Computed values

DFT-PBEsol run on Lu2YBiO6 [R3], on the lattice of Lu2BiSbO6 finished: static dielectric constant ε0 = 37.8
PET-MAD-S 1.6 (machine-learned potential) run on ordered Mg0.8Zn0.2S0.4Te0.6 [R3m] finished: volume per atom = 27.9 A^3/atom
DFT (LDA) run on MgBaO2 [P4/nmm] finished: formation energy per atom = -3.05 eV/atom
M06-SX run on ordered BeZnS0.5Te1.5 [Pm] finished: calculated energy gap = 2.11 eV